## NaLi3O2 (Pn-3m)
PBEsol results
highest phonon frequency at q = 0 for the cell used in the calculation: 574.8 cm-1
G_VRH: 15.05 GPa
Young's modulus (Voigt–Reuss–Hill average): 42.16 GPa
polycrystalline Poisson's ratio ν (Hill average): 0.401

## NaInSe2 (R-3m)
PBEsol results
formation enthalpy: -0.80 eV per atom

## Ta3WC2 (P3m1)
PBEsol results
N(E) within ~0.2 eV of EF: 0.298 states/eV per atom
G_VRH: 155.1 GPa
Young's modulus (Voigt–Reuss–Hill average): 394.1 GPa
C11: 511.7 GPa
C12: 168.4 GPa
C13: 171.3 GPa

## fluorite-type PtAl2 (Fm-3m), +4.5% biaxial strain in the (110) plane, other dimensions held
PET-OMAD-S (machine-learned potential) results
elastic strain energy: 54.12 meV atom⁻¹
average of the two in-plane principal stresses (tension taken as positive): 10.02 GPa